| Crystal | System | Method | Nuclear quadrupole coupling constant (NQCC) of gallium-69 [MHz] | Voronoi spin population of the atom [electrons] |
|---|---|---|---|---|
| α-GaN | (B$_{Ga}$ + B$_{Ga}$) complex, charge +1, spin 1/2, about C1 symmetry, nucleus: Ga with 4 N at 1.94 to 2.00 Å, 3.26 Å from the atom with the most spin | PBEsol on HSE06 geometries | 7.35 | -0.001 |